r²SCAN gives YMn4Si2 (space group P42/mnm) a volume of 16.0 Å3/atom.

r²SCAN gives Sc₃Co₄As₄ (space group Immm) a volume of 14.6 Å3/atom.